| crystal | symmetry | case | functional | result |
|---|---|---|---|---|
| La3C2N2 | C2/m | (112) slab | r2SCAN+rVV10 | workfunction 2.13 eV |
| CsLiY2O4 (cesium lithium yttrium oxide) | R3m | ion: Li, by: vacancy | the learned potential PET-MAD (on structures that it relaxed and DFT didn't) | lithium vacancy migration energy E_m (machine-learning interatomic potential) 0.20 eV |
| NiCuAl2 intermetallic | P4/mmm | - | r2SCAN | net magnetization 0.00 μB per atom |
| ClV⁺ in 3C-SiC at (−0.28, −0.28, +0.14)% strain | - | - | r2SCAN | ZPL energy 1.122 eV; HR parameter S 3.77; Stark dipole Δμ_z -2.68 D |